Computed values

With DFT (PBEsol), we obtain for In2Pd4GdMg [R-3m, rhombohedral] a density of 9.801 g/cm³, a mean distance to the nearest neighbour of 2.748 Å, a lattice constant a of 4.648 Å, a lattice constant c of 22.73 Å and a mean distance from the Gd site to its 14 nearest neighbours of 3.073 Å. Calculations on MnY2S4 [Fd-3m, cubic] (uniaxial strain ∥ [001]: +3%) with DFT (PBEsol) yield a density of 3.648 g/cm³, a mean distance to the nearest neighbour of 2.500 Å, a shortest distance from S to its first shell of neighbours of 2.417 Å, a longest distance from S to its first shell of neighbours of 2.732 Å and a mean transverse strain of -1.094 %. Experimentally, unstrained MnY2S4 (orthorhombic, Cmcm) has a density of 3.94 g/cm³. With r2SCAN meta-GGA, we obtain for Ni2Nb [Fd-3m, cubic] (ε_biax = +0.8% in the (001) plane) a density of 9.098 g/cm³, a mean distance to the nearest neighbour of 2.511 Å, a shortest distance from Ni to its first shell of neighbours of 2.379 Å, a longest distance from Ni to its first shell of neighbours of 2.399 Å and a strain normal to the (001) plane of -0.869 %. With r2SCAN meta-GGA, we obtain for Au5Si [Amm2, orthorhombic] a density of 16.24 g/cm³, a mean distance to the nearest neighbour of 2.767 Å, a lattice constant a of 4.883 Å, a lattice constant b of 2.921 Å, a lattice constant c of 14.52 Å and a mean distance from the Au site to its 12 nearest neighbours of 2.910 Å. Calculations on Mg4Au3 [I4/mmm, tetragonal] with r2SCAN meta-GGA yield a density of 8.828 g/cm³, a mean distance to the nearest neighbour of 2.778 Å, a lattice constant a of 3.535 Å and a mean distance from the Mg site to its 10 nearest neighbours of 2.937 Å. Calculations on lead diselenide (PbSe2) [Fm-3m, cubic] with r2SCAN meta-GGA yield a density of 6.849 g/cm³, a mean distance to the nearest neighbour of 3.064 Å, a lattice constant a of 7.075 Å and a mean distance from the Se site to its 4 nearest neighbours of 3.064 Å. With DFT (PBEsol), we obtain for MgRb2GeS4 [I-42m, tetragonal] a density of 3.271 g/cm³, a mean distance to the nearest neighbour of 2.521 Å, a lattice constant a of 7.891 Å, a lattice constant c of 6.457 Å and a mean distance from the Rb site to its 10 nearest neighbours of 3.364 Å. Calculations on SnHfSe4 [P-1, triclinic] (P-1-type order, 50% pairs of dissimilar atoms) with r²SCAN+D3(BJ) yield a density of 6.448 g/cm³, a mean distance to the nearest neighbour of 2.664 Å, a lattice constant a of 8.584 Å, a lattice constant b of 8.612 Å and a lattice constant c of 10.01 Å. With DFT (PBEsol), we obtain for SrCsH3 [Pm-3m, cubic] (uniaxial strain ∥ [001]: -1%) a density of 3.377 g/cm³, a mean distance to the nearest neighbour of 2.589 Å, a shortest distance from Cs to its first shell of neighbours of 3.381 Å, a longest distance from Cs to its first shell of neighbours of 3.400 Å and a mean transverse strain of 0.134 %. Calculations on inverse Heusler CoFe2Ge (ε_biax = -1% in the (110) plane) with DFT (PBEsol) yield a density of 9.152 g/cm³, a mean distance to the nearest neighbour of 2.414 Å, a shortest distance from Co to its first shell of neighbours of 2.413 Å, a longest distance from Co to its first shell of neighbours of 2.445 Å and a strain normal to the (110) plane of 0.806 %. With r2SCAN meta-GGA, we obtain for Sn3Ge5Pb6 [Cm] a density of 7.011 g/cm³, a mean distance to the nearest neighbour of 2.683 Å, a lattice constant a of 15.04 Å, a lattice constant b of 4.509 Å, a lattice constant c of 13.79 Å and a β of the conventional cell of 96.39 °. With DFT (PBEsol), we obtain for Li2BaGeS4 [I-42m, tetragonal] a density of 3.352 g/cm³, a mean distance to the nearest neighbour of 2.406 Å, a lattice constant a of 6.615 Å, a lattice constant c of 7.971 Å and a mean distance from the Li site to its 5 nearest neighbours of 2.772 Å. In experiments on it, the density is 3.303 g/cm³ (tetragonal, calculated from X-ray cell) and a = 6.638, c = 8.033 Å (tetragonal).